First-principles data

| Formula | Symmetry | Case | Method | Remark | Result |
|---|---|---|---|---|---|
| tetragonal Cr3 Mo1 Rh4 | I4/mmm | - | DFT (PBEsol) | not the ground state | electronic DOS in a window of about ±0.2 eV centered on the Fermi energy 0.826 states/eV per atom; spin polarization near EF 5.18 %; maximum site-projected spin moment 0.829 Bohr magnetons |
| hexagonal Ga1 Ir3 Y2 | P6₃/mmc | (10-10) surface plane, 14.2 Å film | DFT (LDA) | - | electronic DOS in a window of about ±0.2 eV centered on the Fermi energy 0.621 states/eV per atom |
| Hf6MoAl | I4/mmm | (100) surface, 11.3 Å film | DFT (PBEsol) | - | electronic DOS in a window of about ±0.2 eV centered on the Fermi energy 0.913 states/eV per atom |
| tetragonal Au1 Mg4 Pd5 | P4/mmm | - | AM05 | - | electronic DOS in a window of about ±0.2 eV centered on the Fermi energy 0.290 states/eV per atom |
| Au5Cu4Ge | P4/mmm | - | BEEF-vdW | - | electronic DOS in a window of about ±0.2 eV centered on the Fermi energy 0.301 states/eV per atom |
| cubic Cu1 Ni1 Rh1 Zn1 | F-43m | (110) surface plane, 6.1 Å film | r2SCAN+rVV10 | - | electronic DOS in a window of about ±0.2 eV centered on the Fermi energy 0.783 states/eV per atom; spin polarization near EF -55.62 %; maximum site-projected spin moment 0.690 Bohr magnetons |
| orthorhombic ruthenium monoboride (RuB) | Immm | - | DFT (r2SCAN) | - | electronic DOS in a window of about ±0.2 eV centered on the Fermi energy 0.293 states/eV per atom; ⟨vF⟩ 6.508 10⁵ m/s |
| tetragonal Au3 Ba1 Ge1 | I4mm | - | r2SCAN+SOC | - | electronic DOS in a window of about ±0.2 eV centered on the Fermi energy 0.402 states/eV per atom |